DFT results

Compound	Space group	System	Functional	Result
rhombohedral NaBe4Bi3	R-3m	-	SCAN	density of states within about 0.2 eV of the Fermi energy 0.123 states/eV per atom
tetragonal Sc3Ag2In	P4/mmm	on the lattice of Sc3Zn2In	r2SCAN	density of states within about 0.2 eV of the Fermi energy 0.725 states/eV per atom
orthorhombic CrCo2	Cmcm	-	PBEsol	density of states within about 0.2 eV of the Fermi energy 1.115 states/eV per atom; Hill-averaged shear modulus G_H 156.3 GPa; isotropic Young's modulus in the Voigt–Reuss–Hill (VRH) scheme 398.2 GPa; Hill-averaged Poisson ratio 0.274; longitudinal acoustic velocity (polycrystalline average) 7.388 km s⁻¹; polycrystalline shear wave velocity 4.121 km s⁻¹
rhombohedral CoAgAl6	R-3	-	HISS+SOC	density of states within about 0.2 eV of the Fermi energy 0.312 states/eV per atom